First-principles data

We ran DFT (PBEsol) on Cd6Te5Se (space group P31m) and found that its V/N is 33.1 Å³ per atom.